Computed values

Q: What does PBEsol on HSE06 geometries give for the Sc-H pair (Sc_Hf–H_i) in monoclinic HfO2 (charge -1, spin 1/2, about C1 symmetry, nucleus: Hf with 7 O at 2.04 to 2.24 Å, 3.38 Å from the atom with the most spin) (remark: this charge is never the stable one)?
A: The net spin on the atom (in its Voronoi cell) is 0.030 electrons.

Q: What does PBEsol on HSE06 geometries give for Au on Si's site in 3C-SiC in F-43m (3C polytype, charge -2, spin 1/2, about Cs symmetry, nucleus: Si with 4 C at 1.82 to 1.90 Å, 1.82 Å from the atom with the most spin)?
A: The net spin on the atom (in its Voronoi cell) is 0.001 electrons.

Task: estimate the PBEsol on HSE06 geometries result for a Re interstitial defect in c-Si (charge 0, spin 1/2, about D2 symmetry, nucleus: Si with 4 Si at 2.35 to 2.39 Å and 1 Re at 2.72 Å, 2.72 Å from the atom with the most spin, mean of 2 alike, the higher in axial coupling's size of 2 such) (remark: not a gapped ground state in this method).
Answer: net spin on the atom (in its Voronoi cell) 0.013 electrons